Task: estimate the DFT-r2SCAN result for SnRu₂La₆ [C2/m, #12].
Answer: lightness (L*) 79, a* coordinate in CIELAB color space 1, b* coordinate in CIELAB colour space 1 and C*_ab 2

Task: estimate the r2SCAN+rVV10 result for AlCuBrCl₃ [P1, #1].
Answer: Al–Cl nearest-neighbor distance 2.16 Å, Al–Br nearest-neighbor distance 2.31 Å and Cu–Cl nearest-neighbor distance 2.31 Å